{"formula": "CuPt-ordered GaAlAs2", "sg": "R3m", "case": "at 1 GPa", "xc": "r2SCAN meta-GGA", "V/N [Å^3/atom]": 23}
{"formula": "YInSc3N5", "sg": "Imm2, orthorhombic", "xc": "HSE06 hybrid DFT", "V/N [Å^3/atom]": 12}
{"formula": "TaVCSe2", "sg": "P3m1, trigonal", "case": "(11-20)-plane biaxial strain: -0.75%", "xc": "vdW-DF-C09", "V/N [Å^3/atom]": 16}
{"formula": "CuLaSi3", "sg": "I4mm, tetragonal", "xc": "GGA-PBEsol", "V/N [Å^3/atom]": 17}
{"formula": "TaLiNa2S4", "sg": "P-42m, tetragonal", "case": "uniaxial [100] strain of +1%", "xc": "r2SCAN meta-GGA", "V/N [Å^3/atom]": 36}
{"formula": "In2CuAsSe2", "sg": "I-4m2, tetragonal", "case": "(001)-plane biaxial strain: -3%", "xc": "BEEF-vdW", "V/N [Å^3/atom]": 27}
{"formula": "Ga2Ir2Y", "sg": "I4/mmm, tetragonal", "xc": "HSE06 hybrid DFT", "V/N [Å^3/atom]": 18}
{"formula": "ordered AlTlS0.5Se1.5", "sg": "P3m1, trigonal", "xc": "r2SCAN meta-GGA", "V/N [Å^3/atom]": 23}